Calculated properties

With RPBE on rescaled PBEsol geometries, we obtain for the [001] step on the (110) surface of Si2W (C11b structure, unreconstructed, monolayer-high step) (remark: the same calculation in r2SCAN+rVV10 missed its lab check) an E_step per unit length (extrapolated to L → ∞ from terrace widths L = 4.5–11.3 Å) of 99.8 meV/Å.
Calculations on the B step (close-packed, with a triangular microfacet) on the (111) surface of CoSi2 (fluorite structure, unreconstructed, one layer high) with r2SCAN+rVV10 on rescaled PBEsol geometries (remark: this method missed its lab check) yield an E_step per unit length (extrapolated to L → ∞ from terrace widths L = 4.3–14.1 Å) of 174.2 meV/Å.
With PBEsol, we obtain for the [001] step on the (110) surface of Ir (Fm-3m, #225) (no reconstruction, monolayer-high) (remark: the same calculation in r2SCAN+rVV10 missed its lab check; not converged with the slab's thickness or the k-mesh) an E_step per unit length (extrapolated to L → ∞ from terrace widths L = 4.1–14.9 Å) of 76.8 meV/Å.